{"formula": "Cd2ZnSeTe2", "sg": "Cmc21", "case": "(100) surface, 19.8 Å film", "xc": "DFT-r2SCAN", "IP [eV]": 5.62}
{"formula": "MoS4Te2W2", "case": "neutral missing sulfur atom (site 4 of 4) in a sheet, calculated in a cell of 27 atoms", "xc": "DFT-HSE06", "remark": "doubtful", "IP [eV]": 4.66}
{"formula": "zinc-blende AlAs", "sg": "F-43m", "case": "(110) surface, 16.1 Å film", "observed": "AlAs (F-43m): ionisation energy 6 eV", "xc": "PBEsol+D3(BJ)", "IP [eV]": 5.33}
{"formula": "Bi3SeS3", "sg": "P21/m", "case": "(010) surface, 7.7 Å film", "xc": "rev-vdW-DF2", "IP [eV]": 4.72}
{"formula": "cobalt phosphosulphide", "sg": "Pca2_1", "case": "(100) facet, film thickness 10.7 Å", "xc": "DFT-PBEsol", "IP [eV]": 5.10}
{"formula": "BrRhTe", "sg": "P3m1", "case": "atomically thin sheet, 1L", "xc": "LDA+SOC", "remark": "doubtful", "IP [eV]": 5.44}
{"formula": "OS2Y2", "sg": "P2_1/c", "case": "(001) facet, film thickness 10.1 Å", "xc": "DFT-HSE06", "IP [eV]": 6.71}
{"formula": "ruthenium diselenide", "sg": "C2/m", "case": "atomically thin sheet, N = 3 layers", "xc": "HSE06+D3", "IP [eV]": 5.30}
{"formula": "dibarium silicide", "sg": "Pnma", "case": "(001) facet, film thickness 19.9 Å", "xc": "r2SCAN+D3(BJ)", "IP [eV]": 1.96}
{"formula": "La2ZnPtO6", "sg": "R-3", "case": "(11-20) surface, 11.4 Å film", "xc": "DFT-r2SCAN", "IP [eV]": 5.69}
{"formula": "CaGeO3 perovskite", "sg": "Pnma", "case": "(001) surface, 5.3 Å film", "xc": "DFT (LDA)", "IP [eV]": 5.41}
{"formula": "CaMgF4", "case": "(001) film, about 8 Å thick (on the ordered crystal's own axes), with H for the outermost F", "xc": "DFT-PBEsol", "IP [eV]": 5.53}